Computed values

CoAl (Pm-3m), unsupported (111) film with a thickness of 3.02 nm, made, 37 atomic planes, top and bottom surfaces terminated by aluminum by DFT-PBEsol => relaxed interlayer spacing (layers 1 and 2 from the top) 0.885 Å, relaxed interlayer spacing (layers 2 and 3 from the top) 0.648 Å, relaxed interlayer spacing (layers 3 and 4 from the top) 0.939 Å
RuAl (Pm-3m), unsupported (110) film with a thickness of 1.05 nm, made, slab of 5 atomic layers, ordered Cl adlayer (7.9 atoms/nm²) on the top surface by DFT-r2SCAN (remark: magnetic here, unlike the bulk, perhaps spuriously) => relaxed interlayer spacing (layers 1 and 2 from the top) 2.036 Å, relaxed interlayer spacing (layers 2 and 3 from the top) 2.117 Å, relaxed interlayer spacing (layers 3 and 4 from the top) 2.099 Å
TiSi2 (Fddd), unsupported (001) film with a thickness of 1.49 nm, made, slab of 7 atomic planes, indexed with a shortest and c longest by DFT-r2SCAN => relaxed interlayer spacing (layers 1 and 2 from the top) 2.122 Å, relaxed interlayer spacing (layers 2 and 3 from the top) 2.142 Å, relaxed interlayer spacing (layers 3 and 4 from the top) 2.120 Å